First-principles data

| Compound | Symmetry | Theory | Result |
|---|---|---|---|
| Hg3PuO2F6 | Cmmm | r²SCAN+rVV10 | size of the spin moment per plutonium atom with spin-orbit interaction included 3.35 μB; total spin moment M_spin with spin–orbit coupling (SOC) 3.86 μB per formula unit |
| Bi2CuO3(SO4) | C2/c | r²SCAN+U | size of the spin moment per copper atom with spin-orbit interaction included 0.69 μB |
| gadolinium silver telluride (GdAgTe2) | P-421m | r²SCAN+rVV10 | size of the spin moment per gadolinium atom with spin-orbit interaction included 6.99 μB |
| barium strontium antimonide (BaSrSb) | P4/nmm | r²SCAN+rVV10 | size of the spin moment per strontium atom with spin-orbit interaction included 0.21 μB |